First-principles data

According to r2SCAN on HSE06 geometries, P at the N position (P_{N}) in wurtzite GaN in P63mc, #186 (charge +1, spin 1/2, about C1 symmetry, nucleus: Ga with 3 N at 1.92 to 1.93 Å and 1 P at 2.23 Å, 2.23 Å from the atom with the most spin) has a quadrupole coupling eQVzz/h of ⁶⁹Ga of 7.89 MHz and a net spin on the atom (in its Voronoi cell) of 0.001 electrons.
At the rev-vdW-DF2//r2SCAN+rVV10 level, the reaction [C2H3O2]* + Ru(acac)3 → acac* + [C2H3O2]Ru(acac)2 (Ru(acac)3 = tris(acetylacetonato)ruthenium) at a full inhibitor layer of acetic acid (bound by AcOH + OH* → C2H3O2* + H2O; 0.7 per nm²) on SiOCH, modeled as methylated amorphous SiO2 with 2.8 Si-CH3 and 1.4 OH per nm² (1.45 nm² cell) (remark: not checked against measurements; one patch of a glass that a learned potential made; the by-product is still bonded; the slab may have a lower form) shows a reaction energy (from the separated reactants to an intermediate that still holds the by-product) of 0.55 eV.
According to transition-state theory on r2SCAN+rVV10, the reaction MoCl5 → MoCl4* + Cl* at a full inhibitor layer of ethanol (bound by EtOH + OH* → C2H5O* + H2O; 4.1 per nm²), less one molecule per cell, on amorphous TiO2 with 4.1 OH per nm² (1.46 nm² cell, gas at 10 Pa) (remark: not checked against measurements; from a constrained structure, not a true saddle; one patch of a glass that a learned potential made; the constraint may raise the top; with estimated vibrations) has a log10 of the prefactor of the reaction from the adsorbed state in s⁻¹ (400 °C) of 13.2 and a log10 of the rate constant of the reaction from the adsorbed state in s⁻¹ (400 °C) of 11.2.
At the DFT-r2SCAN level, Os2Al3-type Ru2Al3(110) carrying a lone C adsorbate in every surface cell (155 Å² surface cell) (remark: not checked against measurements) shows a fraction of reflected electrons that keep their in-plane wavevector of 0.72 and a fraction of electrons reflected into another band of 0.38.
At the RPBE//rev-vdW-DF2 level, SiCl2F(ads) on Mo3Si(110) with Si termination (remark: the same calculation in rev-vdW-DF2 missed its lab check) shows a formation energy (against HF(g), SiH4(g), HCl(g) and H2(g)) of -3.00 eV.
At the LAK on r2SCAN geometries level, an O atom (bonded to 2 In and 1 Zn; 2.47 Å from the defect) at an O vacancy holding one H (charge -1; as H on metal; the missing O was bonded to 3 In and 1 Zn; nearest metals In at 1.7 Å, Zn at 2.0 Å, In at 2.5 Å, In at 2.7 Å and In at 2.8 Å) in low-density non-crystalline InGaZnO4 (mass density 5.53 g/cm³) (remark: such values missed their lab check; a learned potential made the glass; it may ionize in a larger cell; metals trap two of the electrons, and in HSE06 such forms are almost never as stable as charge +1) shows a quadrupole coupling C_Q of ¹⁷O of 3.49 MHz.
According to vdW-DF2, PH3 on clean Ti(0001) (coverage 0.84 per nm², reacted: split into P (on Ti) and 3 × H (on Ti), 3 P-H bonds opened) has a shortest bond from adsorbate P to surface Ti of 2.41 Å.
According to RPBE ΔSCF on r2SCAN+rVV10 geometries, a C atom (bonded to H and 2 C, and to Ta of the surface; C-C 1.49 Å, C-surface Ta 2.32 Å) of intact adsorbed pyridine on clean, distorted cubic TaN(100) surface (coverage 0.65 per nm²) (remark: its lab check passed, but had no case like this; the thin slab distorts; the surface is metastable, as it has a lower form; the slab is probably too thin, so it may be 0.4 eV off) has a core-level C 1s binding energy (from the Fermi level, calibrated to one measured line) of 284.27 eV.
According to PBEsol (partly with r2SCAN force constants) + T-matrix and Boltzmann transport, As on O's site in beta-Ga2O3 in C2/m (threefold (two tetrahedral Ga neighbors) O site, charge -1, As relaxed off the site, no free-carrier scattering, 1e20 defects/cm³, averaged over directions) (remark: the same calculation in r2SCAN missed its lab check on dopants that give free carriers; the defect's scattering is probably a little low) has a lattice thermal conductivity at 300 K (free paths limited by boundaries to 20 nm) of 4.68 W/(m K), a lattice thermal conductivity at 300 K (free paths limited by boundaries to 100 nm) of 7.04 W/(m K) and a lattice thermal conductivity at 300 K (free paths limited by boundaries to 1000 nm) of 10.4 W/(m K).
According to r2SCAN+rVV10, the etch step *RuF5 + *F → RuF6(g) (the Ru is an adatom, and takes F from the terrace) on F-covered Ru(0001) (1.0 F atoms per nm² on the terrace) (1.01 nm² cell) (remark: not checked against measurements) has a reaction energy (to the adsorbed product in its lowest form found) of 1.43 eV.
At the ωB97M-V//ωB97X-D3(BJ) level, an intermediate species in the vapor-phase oxidative addition W(CO)5 + CH4 → WH(CH3)(CO)5 (singlet, with both the old and the new bonds, off the path) (remark: not checked against measurements) shows an enthalpy at 298 K relative to the separated reactants of -40.1 kJ/mol.
At the r2SCAN ΔSCF on HSE06 geometries level, a C atom (bonded to 4 Si at 1.86 to 1.91 Å; 2.2 Å from the defect's centre; 3.8 Å into the 4H-SiC from the interface at the Si face (0001) of 4H-SiC) at interstitial H (charge -1; 2.5 Å into the 4H-SiC from the interface at the Si face (0001) of 4H-SiC) in a stack of SiO2/4H-SiC (polar faces) (remark: atoms' shifts narrowly missed their lab check; one small model of the interface) shows a core-level C 1s binding-energy shift (relative to the mean line inside the 4H-SiC without the defect) of -0.64 eV.
According to PBE0-D3(BJ)//ωB97X-D3(BJ), gaseous TaFCl⁻ (triplet, anion of: chlorofluorotantalum) (remark: the singlet is spin-contaminated, so the true gap is probably about twice this; a ground state's spin is unsure) has an electronic energy of the singlet relative to the triplet of 0.21 eV.
According to harmonic transition-state theory on optB88-vdW//rev-vdW-DF2, the reaction Al(N(CH3)2)(CH3)* → Al(N(CH3)2)* + CH3* on Mo(321) (remark: the same calculation in rev-vdW-DF2 missed its lab check on barriers) has a log10 of the forward rate constant in s⁻¹ (200 °C) of 10.4, a log10 of the forward rate constant in s⁻¹ (300 °C) of 10.7, a log10 of the forward rate constant in s⁻¹ (400 °C) of 10.9 and a log10 of the backward rate constant in s⁻¹ (300 °C, per site at unit coverages) of 5.5.
According to DFT-PBEsol, lanthanum-doped Hf0.5Zr0.5O2 in the polar Pca2_1 phase, La on 6.25% of cation sites with compensating V_O on 1.56% of O sites ((001) film at -3% biaxial strain, one quasi-random Hf15Zr15La2O63 cell, single domain, axis 1 the long one and 3 along the polarization as counted from fluorite) (remark: not checked against measurements) has an elastic constant C11 of 407 GPa, an elastic constant C22 of 346 GPa, an elastic constant C33 of 385 GPa, an elastic constant C23 of 151 GPa, an elastic constant C13 of 150 GPa and an elastic constant C12 of 187 GPa.
At the DFT-r2SCAN level, Hf0.5Zr0.5O2 with the monoclinic P21/c structure, Y acceptors on 18.8% of the cation sublattice, O-site vacancies (4.69%) providing charge compensation (stress-free, one quasi-random Hf13Zr13Y6O61 cell) (remark: not checked against measurements) shows a mean optical permittivity of 4.46.